DFT results

Task: estimate the r²SCAN result for the point defect Os<sub>Rb</sub><sup>×</sup> in Rb<sub>2</sub>OsF<sub>2</sub>Cl<sub>4</sub> in C2/m (36 atoms per supercell).
Answer: net spin moment of the cell 7 μB and largest spin moment on one atom 1.111 μB

Q: What does GGA-PBEsol give for the InGaNAs(11-20) surface in P3m1 (film thickness 3.8 Å)?
A: The electron affinity is 3.61 eV.

Task: estimate the mTASK result for a 2D slab of Pt<sub>3</sub>SeS<sub>5</sub> in Cm (1L nanosheet) (remark: doubtful).
Answer: electron affinity 3.85 eV

Task: estimate the PBEsol+SOC result for B11 TiAu in P4/nmm.
Answer: density of states within about 0.4 eV of the Fermi level 0.601 states/eV per atom

Task: estimate the HSE result for the point defect Ge<sub>C</sub><sup>×</sup> (site 1 of 2) in 4H-GeC in P6<sub>3</sub>mc (supercell size: 32 atoms, chemical potential limit: C-rich) (remark: doubtful: it includes the strain energy of another functional's geometry).
Answer: formation energy 2.59 eV

Task: estimate the HSE06+D3(BJ) result for Hf<sub>2</sub>TiTe<sub>9</sub> in P-1 (remark: doubtful: it includes the strain energy of another functional's geometry).
Answer: formation energy -0.66 eV/atom

Q: What does r²SCAN give for the K<sub>5</sub>H<sub>4</sub>F(100) surface in Immm (film thickness 5.9 Å)?
A: The surface energy is 0.37 J/m2.

Q: What does r²SCAN+rVV10 give for the point defect Bi<sub>As</sub> (8-fold site) in V<sub>3</sub>As<sub>2</sub> in P4/m (1/16 substitution) (remark: doubtful)?
A: The density of states within about 0.4 eV of the Fermi level is 0.596 states/eV per atom, the spin polarisation near the Fermi level is 9.48 %, the net spin moment of the cell is 22.58 μB and the largest spin moment on one atom is 1.929 μB.

Q: What does r²SCAN give for Lu<sub>2</sub>O<sub>2</sub>Se in P6<sub>3</sub>/mmc?
A: The volume is 16.2 Å³/atom.

Task: estimate the HSE result for a (100)-oriented film of Sr<sub>2</sub>NiO<sub>3</sub>Cl (thickness ~8 Å, Mn replacing the outermost Ni atoms).
Answer: net magnetic moment 0.36 μB/atom

Q: What does vdW-DF3-opt2 give for the point defect Al<sub>Sn</sub> in Ba<sub>3</sub>Rh<sub>4</sub>Sn<sub>4</sub> in I-42m (1/12 substitution) (remark: doubtful: it includes the strain energy of another functional's geometry)?
A: The substitution energy is 0.27 eV.

Q: What does r²SCAN+SOC give for the point defect Nb<sub>Mo</sub><sup>×</sup> in Ti<sub>4</sub>NbMo<sub>3</sub>C<sub>4</sub> in R3m (24 atoms per supercell, pure elements as reference) (remark: doubtful: it includes the strain energy of another functional's geometry)?
A: The formation energy is -0.60 eV.